Computed values

Formula & Space group & Case & Theory & M$_{tot}$ (q = +2) [μB] & M$_{tot}$ (q = 0) [μB] & M$_{tot}$ (q = -2) [μB] \\
\hline
monoclinic HfO$_{2}$ & P2$_{1}$/c & H$_{i}$-H$_{i}$ complex & HSE06 & 0 & 0 & 0 \\